{"formula": "CaCdGe", "sg": "P4/nmm", "case": "constrained to the CaMgGe lattice", "xc": "DFT (PBEsol)", "lowest optical phonon frequency at Γ (imaginary shown as negative) [cm⁻¹]": 83.95}